Simulation summary

We ran HSE06 on InAl2GaO6 [R3] (+1% (0001) biaxial strain) and found that its theoretical energy gap is 4.39 eV.